First-principles data

At the DFT (r2SCAN) level, CrIrSi2 (P21/c) (no spin) shows a cell volume per atom of 13 A^3/atom.

According to DFT (r2SCAN), Mn2AlGe2 (C2/m) (nonmagnetic calculation) has a cell volume per atom of 14 A^3/atom.

According to hybrid DFT (HSE06), NbO(AsO4) (P4/n) has a cell volume per atom of 13 A^3/atom.

At the DFT (r2SCAN) level, OsB (P-6m2) shows a cell volume per atom of 10 A^3/atom.

According to r2SCAN+U+rVV10, CoSbO2(PO4) (P1) has a cell volume per atom of 11 A^3/atom.

According to DFT (r2SCAN), Pr2RhPt3 (P63/mmc) has a cell volume per atom of 20 A^3/atom.

At the DFT (r2SCAN) level, BaMnCu2Ge (P4/nmm) shows a cell volume per atom of 20 A^3/atom.

At the r2SCAN+rVV10 level, Co2Sc2Se5 (Cm) shows a cell volume per atom of 22 A^3/atom.